Calculated properties

| compound | symmetry | theory | result |
|---|---|---|---|
| tetragonal Mg₂CdZnS₄ | P-4m2 | PBEsol | shear modulus (Hill average) 20.44 GPa; Young's modulus (Hill average) 55.34 GPa; elastic constant C11 98.29 GPa; elastic constant C12 35.43 GPa; elastic constant C13 55.11 GPa |
| tetragonal Y₄Sn₂N | I4/mmm | PET-OMAD-S (machine-learned potential) | shear modulus (Hill average) 44.28 GPa; Young's modulus (Hill average) 111.6 GPa; elastic constant C11 157.2 GPa; elastic constant C12 36.56 GPa; elastic constant C13 41.88 GPa; elastic constant C33 143.2 GPa |
| tetragonal Hg₂SSe | I-42d | PBEsol | shear modulus (Hill average) 15.02 GPa; Young's modulus (Hill average) 41.33 GPa; elastic constant C11 66.22 GPa; elastic constant C12 50.21 GPa; elastic constant C13 50.33 GPa; elastic constant C33 66.05 GPa |
| orthorhombic LaNi₃Zn₂ | Cmmm | MACE-MPA-0 (machine-learned potential) | shear modulus (Hill average) 41.14 GPa; Young's modulus (Hill average) 107.9 GPa; Poisson's ratio (Hill average) 0.311; longitudinal speed of sound in a polycrystal 4.357 km/s; transverse speed of sound in a polycrystal 2.282 km/s; elastic Debye temperature 304.0 K |